Relaxed structures from a DFT study of SiH3(NiPr2) adsorbed on GaN(0001), with OH on three in four of the top Ga atoms and H2O on the rest

They can include metastable forms and reference structures, such as a clean host or a free molecule. Learned potentials proposed many of the starting structures, and made any amorphous part.

A slab (C6Ga48H41N49O12Si), relaxed in r2SCAN+rVV10 with the first 57 atoms held:
157
Lattice="11.0056 0 0 -5.5028 9.5311 0 0 0 33" pbc="T T F"
H 1.828 0.011 5
H -0.904 1.588 5.001
H 1.827 3.166 5.001
H 7.331 3.188 5
H 4.599 4.765 5.001
H 7.33 6.343 5
H 1.828 6.365 5.001
H -0.904 7.942 5.001
H 1.827 9.52 5.001
N 7.339 0.003 6.021
N 4.586 1.588 5.954
N 10.085 1.588 6.021
N 1.836 3.18 6.021
N 7.339 3.174 6.02
N -0.917 4.766 5.954
N 4.582 4.765 6.021
N -3.667 6.357 6.02
N 1.836 6.351 6.021
N -0.921 7.942 6.021
N 4.586 7.942 5.954
N -3.667 9.528 6.02
Ga 3.708 0.068 6.604
Ga 0.917 1.588 6.64
Ga 6.341 1.589 6.604
Ga 3.708 3.109 6.604
Ga -1.795 3.245 6.604
Ga 0.839 4.766 6.604
Ga 6.42 4.765 6.64
Ga -1.795 6.286 6.604
Ga 3.708 6.422 6.604
Ga 0.917 7.942 6.64
Ga 6.342 7.943 6.604
Ga 3.708 9.463 6.603
N 3.668 0 8.56
N 9.171 0 8.56
N 0.917 1.589 8.56
N 6.42 1.589 8.56
N -1.834 3.177 8.56
N 3.668 3.177 8.56
N 0.917 4.766 8.56
N 6.42 4.766 8.56
N -1.834 6.354 8.56
N 3.668 6.354 8.56
N -4.586 7.943 8.56
N 0.917 7.943 8.56
Ga 1.834 0 9.198
Ga 7.337 0 9.198
Ga -0.917 1.589 9.198
Ga 4.586 1.589 9.198
Ga 1.834 3.177 9.198
Ga 7.337 3.177 9.198
Ga -0.917 4.766 9.198
Ga 4.586 4.766 9.198
Ga -3.668 6.354 9.198
Ga 1.834 6.354 9.198
Ga -0.917 7.943 9.198
Ga 4.586 7.943 9.198
N -0.912 1.603 11.132
N 1.836 3.173 11.142
N 7.336 3.163 11.146
N -0.917 4.775 11.142
N 4.586 4.769 11.143
N 7.339 6.34 11.133
N 1.827 6.357 11.141
N -0.913 7.941 11.145
N 4.586 7.955 11.134
N -3.666 9.525 11.13
N 4.59 1.591 11.155
N 1.823 9.529 11.151
Ga 9.169 0.021 11.769
Ga 0.919 1.576 11.777
Ga 6.418 1.584 11.83
Ga -1.832 3.191 11.795
Ga 3.671 3.177 11.785
Ga 0.913 4.765 11.787
Ga 6.428 4.752 11.784
Ga -1.838 6.357 11.805
Ga 3.663 6.37 11.761
Ga -4.578 7.931 11.767
Ga 0.913 7.939 11.816
Ga -1.835 9.528 11.791
N 9.181 0.041 13.702
N 0.933 1.566 13.707
N -1.83 3.202 13.73
N 6.42 4.734 13.718
N 0.922 4.755 13.733
N -1.854 6.359 13.749
N 3.673 6.391 13.705
N 6.425 7.919 13.698
N -1.843 9.529 13.724
N 6.413 1.573 13.81
N 3.669 3.197 13.752
N 0.915 7.924 13.769
Ga 1.823 3.163 14.304
Ga 4.594 4.794 14.274
Ga 4.599 7.981 14.263
Ga -0.899 1.622 14.359
Ga 4.557 1.579 14.399
Ga 7.356 3.167 14.414
Ga -0.915 4.781 14.404
Ga 1.846 6.338 14.387
Ga 7.317 6.338 14.386
Ga -0.936 7.946 14.401
Ga -3.669 9.507 14.371
Ga 1.86 9.506 14.401
O 4.2 1.647 16.212
O -0.607 1.785 16.165
O 1.859 2.866 16.224
O 7.675 3.348 16.218
O -0.671 5.083 16.198
O 4.57 5.084 16.182
O 2.173 6.108 16.19
O 6.963 6.237 16.203
O -1.011 8.179 16.219
O 4.675 8.23 16.184
O -3.953 9.361 16.193
O 2.272 9.36 16.193
H 2.676 2.298 16.412
H 1.014 2.376 16.447
H 3.688 5.538 16.4
H 5.377 5.653 16.39
H 5.535 8.742 16.378
H 3.85 8.754 16.416
H 7.39 5.428 16.532
H 4.243 0.747 16.575
H 9.611 2.142 16.599
H 1.428 5.638 16.596
H -3.325 8.721 16.559
H -1.25 4.533 16.739
H -0.947 7.315 16.651
H 1.595 8.874 16.679
H 7.037 2.952 16.825
H 6.082 0.972 17.956
H 4.98 3.349 18.3
H -1.358 2.97 18.517
H 5.797 4.873 18.678
H -2.612 5.032 18.798
H 0.926 9.048 18.91
C 6.24 0.592 18.966
H 8.311 1.052 19.036
C 5.236 4.037 19.107
Si 8.717 3.713 19.404
H 5.314 0.724 19.53
H 4.309 4.437 19.526
C 7.421 1.296 19.629
N 7.293 2.763 19.572
C 6.074 3.343 20.173
H 5.491 2.511 20.577
H -1.54 4.003 20.664
H 6.931 5.166 20.999
C 7.642 0.78 21.051
H 2.278 9.228 21.055
C 6.38 4.283 21.337
H 8.525 1.239 21.501
H 6.782 1.005 21.686
H 5.454 4.638 21.793
H 6.975 3.784 22.104

A slab (C6Ga48H41N49O12Si), relaxed in r2SCAN+rVV10 with the first 57 atoms held:
157
Lattice="11.0056 0 0 -5.5028 9.5311 0 0 0 33" pbc="T T F"
H 1.828 0.011 5
H -0.904 1.588 5.001
H 1.827 3.166 5.001
H 7.331 3.188 5
H 4.599 4.765 5.001
H 7.33 6.343 5
H 1.828 6.365 5.001
H -0.904 7.942 5.001
H 1.827 9.52 5.001
N 7.339 0.003 6.021
N 4.586 1.588 5.954
N 10.085 1.588 6.021
N 1.836 3.18 6.021
N 7.339 3.174 6.02
N -0.917 4.766 5.954
N 4.582 4.765 6.021
N -3.667 6.357 6.02
N 1.836 6.351 6.021
N -0.921 7.942 6.021
N 4.586 7.942 5.954
N -3.667 9.528 6.02
Ga 3.708 0.068 6.604
Ga 0.917 1.588 6.64
Ga 6.341 1.589 6.604
Ga 3.708 3.109 6.604
Ga -1.795 3.245 6.604
Ga 0.839 4.766 6.604
Ga 6.42 4.765 6.64
Ga -1.795 6.286 6.604
Ga 3.708 6.422 6.604
Ga 0.917 7.942 6.64
Ga 6.342 7.943 6.604
Ga 3.708 9.463 6.603
N 3.668 0 8.56
N 9.171 0 8.56
N 0.917 1.589 8.56
N 6.42 1.589 8.56
N -1.834 3.177 8.56
N 3.668 3.177 8.56
N 0.917 4.766 8.56
N 6.42 4.766 8.56
N -1.834 6.354 8.56
N 3.668 6.354 8.56
N -4.586 7.943 8.56
N 0.917 7.943 8.56
Ga 1.834 0 9.198
Ga 7.337 0 9.198
Ga -0.917 1.589 9.198
Ga 4.586 1.589 9.198
Ga 1.834 3.177 9.198
Ga 7.337 3.177 9.198
Ga -0.917 4.766 9.198
Ga 4.586 4.766 9.198
Ga -3.668 6.354 9.198
Ga 1.834 6.354 9.198
Ga -0.917 7.943 9.198
Ga 4.586 7.943 9.198
N -0.913 1.603 11.134
N 1.836 3.173 11.143
N 7.335 3.163 11.144
N -0.916 4.774 11.142
N 4.586 4.77 11.141
N 7.34 6.342 11.133
N 1.828 6.356 11.142
N -0.912 7.941 11.145
N 4.585 7.955 11.136
N -3.668 9.525 11.13
N 1.824 9.527 11.149
N 4.588 1.591 11.153
Ga 9.167 0.021 11.772
Ga 0.919 1.576 11.778
Ga 6.418 1.581 11.822
Ga -1.833 3.192 11.793
Ga 3.671 3.179 11.785
Ga 0.913 4.764 11.79
Ga 6.427 4.754 11.781
Ga -1.836 6.357 11.804
Ga 3.664 6.368 11.765
Ga -4.579 7.931 11.768
Ga 0.914 7.938 11.819
Ga -1.836 9.527 11.79
N 9.178 0.04 13.707
N 0.931 1.567 13.71
N -1.834 3.205 13.728
N 6.42 4.739 13.712
N 0.92 4.752 13.738
N -1.849 6.359 13.748
N 3.675 6.387 13.71
N 6.425 7.918 13.7
N -1.847 9.528 13.723
N 6.41 1.567 13.794
N 3.672 3.199 13.753
N 0.917 7.921 13.772
Ga 1.825 3.162 14.305
Ga 4.599 4.794 14.283
Ga 4.598 7.98 14.265
Ga -0.902 1.625 14.355
Ga 4.56 1.577 14.387
Ga 7.35 3.166 14.396
Ga -0.92 4.78 14.411
Ga 1.849 6.335 14.394
Ga 7.323 6.337 14.381
Ga -0.935 7.947 14.4
Ga -3.672 9.507 14.374
Ga 1.856 9.507 14.407
O 4.216 1.64 16.205
O -0.618 1.841 16.156
O 1.899 2.856 16.227
O 7.576 3.276 16.213
O -0.737 5.129 16.204
O 4.626 5.065 16.201
O 2.206 6.103 16.188
O 6.981 6.248 16.201
O -1.018 8.187 16.216
O 4.67 8.22 16.185
O -3.965 9.376 16.197
O 2.257 9.37 16.203
H 2.735 2.299 16.401
H 3.76 5.528 16.433
H 5.448 5.628 16.393
H 3.839 8.726 16.427
H 5.521 8.742 16.387
H 1.077 2.351 16.47
H 4.249 0.736 16.559
H 9.564 2.067 16.607
H 7.48 5.496 16.557
H 1.451 5.68 16.622
H -3.339 8.738 16.57
H 6.816 2.951 16.71
H -0.968 7.328 16.66
H 1.57 8.914 16.704
H -0.996 4.388 16.762
H 9.262 0.447 18.314
H 7.502 1.567 18.306
H 5.254 2.629 18.307
H 8.926 3.172 18.302
H 5.522 0.11 18.398
H -0.415 3.205 18.92
H -0.143 0.719 18.994
H 6.468 3.677 19.08
C 9.806 0.606 19.248
C 6.911 1.561 19.227
C 5.93 2.73 19.161
C -1.467 3.131 19.209
C 6.178 0.221 19.266
H 1.386 8.922 19.276
H -1.726 3.998 19.818
H 4.185 9.243 19.865
C 9.278 1.838 19.984
H 5.319 2.772 20.066
H 5.55 0.139 20.158
N 7.859 1.711 20.342
H 9.826 1.915 20.93
Si 7.442 1.357 21.969
H 6.021 1.711 22.207
H 2.1 9.458 22.372
H 8.323 2.159 22.854

A slab (C6Ga48H41N49O12Si), relaxed in r2SCAN+rVV10 with the first 57 atoms held:
157
Lattice="11.0056 0 0 -5.5028 9.5311 0 0 0 33" pbc="T T F"
H 1.828 0.011 5
H -0.904 1.588 5.001
H 1.827 3.166 5.001
H 7.331 3.188 5
H 4.599 4.765 5.001
H 7.33 6.343 5
H 1.828 6.365 5.001
H -0.904 7.942 5.001
H 1.827 9.52 5.001
N 7.339 0.003 6.021
N 4.586 1.588 5.954
N 10.085 1.588 6.021
N 1.836 3.18 6.021
N 7.339 3.174 6.02
N -0.917 4.766 5.954
N 4.582 4.765 6.021
N -3.667 6.357 6.02
N 1.836 6.351 6.021
N -0.921 7.942 6.021
N 4.586 7.942 5.954
N -3.667 9.528 6.02
Ga 3.708 0.068 6.604
Ga 0.917 1.588 6.64
Ga 6.341 1.589 6.604
Ga 3.708 3.109 6.604
Ga -1.795 3.245 6.604
Ga 0.839 4.766 6.604
Ga 6.42 4.765 6.64
Ga -1.795 6.286 6.604
Ga 3.708 6.422 6.604
Ga 0.917 7.942 6.64
Ga 6.342 7.943 6.604
Ga 3.708 9.463 6.603
N 3.668 0 8.56
N 9.171 0 8.56
N 0.917 1.589 8.56
N 6.42 1.589 8.56
N -1.834 3.177 8.56
N 3.668 3.177 8.56
N 0.917 4.766 8.56
N 6.42 4.766 8.56
N -1.834 6.354 8.56
N 3.668 6.354 8.56
N -4.586 7.943 8.56
N 0.917 7.943 8.56
Ga 1.834 0 9.198
Ga 7.337 0 9.198
Ga -0.917 1.589 9.198
Ga 4.586 1.589 9.198
Ga 1.834 3.177 9.198
Ga 7.337 3.177 9.198
Ga -0.917 4.766 9.198
Ga 4.586 4.766 9.198
Ga -3.668 6.354 9.198
Ga 1.834 6.354 9.198
Ga -0.917 7.943 9.198
Ga 4.586 7.943 9.198
N -0.913 1.601 11.132
N 1.836 3.173 11.143
N 7.336 3.162 11.145
N -0.917 4.773 11.141
N 4.586 4.77 11.141
N 7.339 6.34 11.131
N 1.827 6.358 11.143
N -0.911 7.941 11.146
N 4.585 7.955 11.136
N -3.667 9.526 11.129
N 4.591 1.592 11.153
N 1.823 9.527 11.152
Ga 9.167 0.021 11.772
Ga 0.918 1.576 11.778
Ga 6.419 1.582 11.829
Ga -1.831 3.189 11.793
Ga 3.671 3.179 11.784
Ga 0.913 4.764 11.787
Ga 6.427 4.753 11.781
Ga -1.837 6.356 11.802
Ga 3.664 6.368 11.764
Ga -4.577 7.931 11.764
Ga 0.914 7.939 11.823
Ga -1.835 9.529 11.786
N 3.658 0.001 13.715
N 9.177 0.038 13.706
N 0.929 1.567 13.71
N -1.829 3.199 13.729
N 6.419 4.736 13.712
N 0.921 4.755 13.733
N -1.853 6.356 13.744
N 3.675 6.387 13.71
N 6.429 7.919 13.694
N 6.413 1.569 13.808
N 3.669 3.199 13.751
N 0.915 7.923 13.784
Ga 1.823 3.163 14.304
Ga 4.598 4.792 14.283
Ga 4.603 7.981 14.258
Ga -0.902 1.619 14.367
Ga 4.557 1.579 14.392
Ga 7.356 3.168 14.4
Ga -0.917 4.779 14.402
Ga 1.849 6.334 14.392
Ga 7.32 6.338 14.383
Ga -0.945 7.948 14.394
Ga -3.668 9.509 14.366
Ga 1.859 9.505 14.42
O 4.196 1.649 16.203
O -0.608 1.789 16.173
O 1.879 2.861 16.223
O 7.61 3.343 16.214
O -0.701 5.073 16.201
O 4.601 5.065 16.201
O 2.181 6.075 16.191
O 6.974 6.214 16.2
O -1.104 8.185 16.206
O 4.714 8.223 16.17
O -3.939 9.351 16.191
O 2.318 9.403 16.203
H 2.709 2.298 16.401
H 3.724 5.518 16.419
H 5.411 5.642 16.393
H 5.591 8.717 16.361
H 3.906 8.758 16.424
H 1.047 2.366 16.462
H 7.38 5.383 16.502
H -3.269 8.743 16.542
H 4.253 0.753 16.571
H 9.582 2.028 16.633
H 1.442 5.588 16.587
H -1.016 7.329 16.647
H 6.956 2.862 16.736
H -1.225 4.458 16.726
H 1.669 9.01 16.8
H 0.615 7.099 18.065
H 6.195 1.675 18.154
H 3.24 7.391 18.44
H 8.562 1.62 18.753
H 4.167 8.847 18.827
H -0.923 6.838 18.911
H -0.456 9.204 18.896
C 0.113 7.163 19.031
Si 7.181 1.317 19.206
C 3.664 7.976 19.257
N 1.514 9.161 19.504
C 0.156 8.591 19.569
H 0.595 6.455 19.71
H 4.42 7.372 19.766
C 2.572 8.421 20.223
H 6.909 2.213 20.372
H 2.105 7.525 20.639
H 9.181 0.574 21.043
H -1.476 8.282 20.967
C -0.455 8.669 20.968
H 5.024 0.168 21.329
C 3.156 9.21 21.393
H 0.124 8.073 21.678
H 3.882 8.605 21.939
H 2.374 9.522 22.088

A slab (C6Ga48H41N49O12Si), relaxed in r2SCAN+rVV10 with the first 57 atoms held:
157
Lattice="11.0056 0 0 -5.5028 9.5311 0 0 0 33" pbc="T T F"
H 1.828 0.011 5
H -0.904 1.588 5.001
H 1.827 3.166 5.001
H 7.331 3.188 5
H 4.599 4.765 5.001
H 7.33 6.343 5
H 1.828 6.365 5.001
H -0.904 7.942 5.001
H 1.827 9.52 5.001
N 7.339 0.003 6.021
N 4.586 1.588 5.954
N 10.085 1.588 6.021
N 1.836 3.18 6.021
N 7.339 3.174 6.02
N -0.917 4.766 5.954
N 4.582 4.765 6.021
N -3.667 6.357 6.02
N 1.836 6.351 6.021
N -0.921 7.942 6.021
N 4.586 7.942 5.954
N -3.667 9.528 6.02
Ga 3.708 0.068 6.604
Ga 0.917 1.588 6.64
Ga 6.341 1.589 6.604
Ga 3.708 3.109 6.604
Ga -1.795 3.245 6.604
Ga 0.839 4.766 6.604
Ga 6.42 4.765 6.64
Ga -1.795 6.286 6.604
Ga 3.708 6.422 6.604
Ga 0.917 7.942 6.64
Ga 6.342 7.943 6.604
Ga 3.708 9.463 6.603
N 3.668 0 8.56
N 9.171 0 8.56
N 0.917 1.589 8.56
N 6.42 1.589 8.56
N -1.834 3.177 8.56
N 3.668 3.177 8.56
N 0.917 4.766 8.56
N 6.42 4.766 8.56
N -1.834 6.354 8.56
N 3.668 6.354 8.56
N -4.586 7.943 8.56
N 0.917 7.943 8.56
Ga 1.834 0 9.198
Ga 7.337 0 9.198
Ga -0.917 1.589 9.198
Ga 4.586 1.589 9.198
Ga 1.834 3.177 9.198
Ga 7.337 3.177 9.198
Ga -0.917 4.766 9.198
Ga 4.586 4.766 9.198
Ga -3.668 6.354 9.198
Ga 1.834 6.354 9.198
Ga -0.917 7.943 9.198
Ga 4.586 7.943 9.198
N -0.913 1.602 11.133
N 1.837 3.173 11.142
N 7.336 3.163 11.145
N -0.917 4.773 11.141
N 4.585 4.77 11.142
N 7.339 6.34 11.132
N 1.827 6.358 11.144
N -0.912 7.941 11.146
N 4.585 7.955 11.136
N -3.667 9.526 11.129
N 4.591 1.592 11.153
N 1.823 9.527 11.151
Ga 9.167 0.021 11.771
Ga 0.919 1.576 11.777
Ga 6.419 1.582 11.828
Ga -1.832 3.19 11.794
Ga 3.671 3.178 11.785
Ga 0.913 4.764 11.787
Ga 6.427 4.753 11.781
Ga -1.838 6.356 11.803
Ga 3.664 6.369 11.766
Ga -4.577 7.931 11.765
Ga 0.913 7.939 11.822
Ga -1.835 9.529 11.787
N 3.659 0.001 13.718
N 9.178 0.039 13.705
N 0.931 1.567 13.708
N -1.831 3.2 13.73
N 6.419 4.736 13.713
N 0.92 4.753 13.733
N -1.854 6.355 13.745
N 3.675 6.389 13.713
N 6.428 7.919 13.696
N 6.414 1.569 13.803
N 3.671 3.198 13.751
N 0.914 7.924 13.78
Ga 1.825 3.162 14.304
Ga 4.597 4.791 14.284
Ga 4.602 7.983 14.262
Ga -0.901 1.621 14.362
Ga 4.561 1.579 14.394
Ga 7.353 3.168 14.402
Ga -0.917 4.778 14.405
Ga 1.847 6.334 14.389
Ga 7.318 6.337 14.385
Ga -0.944 7.946 14.394
Ga -3.668 9.509 14.366
Ga 1.859 9.506 14.414
O 4.223 1.651 16.21
O -0.59 1.791 16.163
O 1.895 2.858 16.222
O 7.596 3.339 16.218
O -0.696 5.076 16.203
O 4.591 5.062 16.202
O 2.163 6.079 16.189
O 6.962 6.215 16.201
O -1.098 8.18 16.205
O 4.715 8.245 16.175
O -3.934 9.352 16.193
O 2.304 9.405 16.202
H 2.728 2.301 16.402
H 3.715 5.51 16.424
H 5.4 5.64 16.396
H 5.599 8.736 16.361
H 3.91 8.786 16.423
H 1.066 2.358 16.463
H 7.369 5.385 16.508
H -3.265 8.743 16.544
H 4.276 0.755 16.578
H 9.608 2.023 16.64
H 1.412 5.608 16.582
H 6.948 2.847 16.737
H -1.216 4.462 16.733
H -0.99 7.33 16.654
H 1.651 8.978 16.77
H 3.309 7.13 18.156
H 0.96 7.252 18.432
H 6.513 1.611 18.471
H 8.949 1.754 18.526
H -0.091 8.666 18.584
H 4.821 6.855 19.035
H 4.379 9.224 19.035
C 3.784 7.184 19.135
C 0.389 7.856 19.14
Si 7.739 1.347 19.279
H -0.399 7.233 19.571
N 2.402 9.205 19.624
C 3.749 8.607 19.687
H 3.28 6.479 19.801
C 1.301 8.429 20.222
H 7.642 2.249 20.465
H 5.496 0.556 20.747
H 1.753 7.596 20.768
H 5.346 8.245 21.116
C 4.338 8.665 21.097
C 0.497 9.245 21.231
H 9.889 0.163 21.457
H -0.278 8.627 21.688
H 3.726 8.089 21.797
H 6.642 0.108 22.02

A slab (C6Ga48H41N49O12Si), relaxed in r2SCAN+rVV10 with the first 57 atoms held:
157
Lattice="11.0056 0 0 -5.5028 9.5311 0 0 0 33" pbc="T T F"
H 1.828 0.011 5
H -0.904 1.588 5.001
H 1.827 3.166 5.001
H 7.331 3.188 5
H 4.599 4.765 5.001
H 7.33 6.343 5
H 1.828 6.365 5.001
H -0.904 7.942 5.001
H 1.827 9.52 5.001
N 7.339 0.003 6.021
N 4.586 1.588 5.954
N 10.085 1.588 6.021
N 1.836 3.18 6.021
N 7.339 3.174 6.02
N -0.917 4.766 5.954
N 4.582 4.765 6.021
N -3.667 6.357 6.02
N 1.836 6.351 6.021
N -0.921 7.942 6.021
N 4.586 7.942 5.954
N -3.667 9.528 6.02
Ga 3.708 0.068 6.604
Ga 0.917 1.588 6.64
Ga 6.341 1.589 6.604
Ga 3.708 3.109 6.604
Ga -1.795 3.245 6.604
Ga 0.839 4.766 6.604
Ga 6.42 4.765 6.64
Ga -1.795 6.286 6.604
Ga 3.708 6.422 6.604
Ga 0.917 7.942 6.64
Ga 6.342 7.943 6.604
Ga 3.708 9.463 6.603
N 3.668 0 8.56
N 9.171 0 8.56
N 0.917 1.589 8.56
N 6.42 1.589 8.56
N -1.834 3.177 8.56
N 3.668 3.177 8.56
N 0.917 4.766 8.56
N 6.42 4.766 8.56
N -1.834 6.354 8.56
N 3.668 6.354 8.56
N -4.586 7.943 8.56
N 0.917 7.943 8.56
Ga 1.834 0 9.198
Ga 7.337 0 9.198
Ga -0.917 1.589 9.198
Ga 4.586 1.589 9.198
Ga 1.834 3.177 9.198
Ga 7.337 3.177 9.198
Ga -0.917 4.766 9.198
Ga 4.586 4.766 9.198
Ga -3.668 6.354 9.198
Ga 1.834 6.354 9.198
Ga -0.917 7.943 9.198
Ga 4.586 7.943 9.198
N -0.915 1.605 11.163
N 4.594 1.595 11.17
N 1.834 3.169 11.165
N 7.338 3.17 11.175
N -0.927 4.763 11.166
N 4.585 4.774 11.157
N 1.824 6.348 11.155
N 7.339 6.344 11.154
N -0.918 7.947 11.158
N 4.586 7.954 11.154
N -3.662 9.527 11.16
N 1.833 9.528 11.165
Ga 3.679 0.008 11.789
Ga 9.178 0.018 11.779
Ga 0.915 1.576 11.783
Ga 6.424 1.582 11.809
Ga -1.837 3.184 11.833
Ga 3.673 3.184 11.777
Ga 0.902 4.757 11.783
Ga 6.419 4.761 11.782
Ga -1.833 6.356 11.793
Ga 3.661 6.37 11.763
Ga 0.912 7.936 11.78
Ga 6.423 7.931 11.766
N 9.193 0.031 13.749
N 3.658 6.393 13.73
N 6.43 7.914 13.738
N 3.69 0.025 13.774
N 0.933 1.55 13.766
N 6.427 1.555 13.827
N 3.672 3.205 13.771
N 0.898 4.743 13.766
N 6.397 4.757 13.754
N -1.83 6.372 13.762
N 0.918 7.926 13.75
N 9.153 3.187 13.863
Ga 1.829 3.161 14.281
Ga 4.567 4.811 14.309
Ga 1.826 6.33 14.336
Ga 4.603 7.965 14.322
Ga -3.647 9.483 14.309
Ga 1.868 9.487 14.328
Ga -0.894 1.598 14.428
Ga 4.586 1.614 14.401
Ga 7.296 3.172 14.4
Ga -0.931 4.794 14.435
Ga 7.344 6.327 14.356
Ga -0.904 7.956 14.367
O 1.944 6.207 16.221
O 7.209 6.246 16.242
O 4.534 8.059 16.221
O 2.169 8.955 16.228
O -0.425 1.537 16.268
O 4.478 1.843 16.26
O 1.901 2.89 16.27
O 6.705 3.329 16.27
O -0.918 5.164 16.285
O 4.314 5.171 16.287
O -0.955 8.091 16.261
H 3.149 8.595 16.317
O -3.392 8.969 16.254
H 3.356 5.535 16.392
H -3.803 8.074 16.399
H 1.633 8.163 16.443
H -2.399 8.721 16.357
H 1.121 2.296 16.488
H 2.77 2.45 16.47
H 6.685 4.279 16.501
H 1.174 5.701 16.53
H 5.017 8.853 16.506
H 4.882 5.923 16.551
H -2.922 5.968 16.569
H -0.925 7.179 16.602
H -0.875 4.359 16.819
H 9.842 1.728 16.865
Si 5.67 2.203 17.322
H 6.828 1.315 17.468
H 2.878 1.135 17.98
H -0.678 9.508 17.991
H 5.408 3.266 18.311
N 4.777 0.754 18.658
H 1.732 9.015 18.745
H -2.551 8.305 18.819
C 3.32 0.914 18.951
H 0.43 7.877 19.117
C -2.83 9.155 19.446
H -3.916 9.255 19.398
H 3.478 3.006 19.517
C 1.003 8.725 19.503
H 7.185 1.841 19.751
C 5.595 0.361 19.855
C 3.047 2.077 19.89
H 1.968 2.216 19.982
C 6.391 1.527 20.43
H 1.546 8.391 20.389
H -2.566 8.925 20.48
H 4.899 0.022 20.627
H 5.76 2.39 20.639
H 3.44 1.885 20.891
H 6.858 1.212 21.365
